DFT results

compound, space group, functional, average distance d_avg from In to the 6 nearest atoms [Å]
Sc3In2N5, C2/m, PBE, 2.331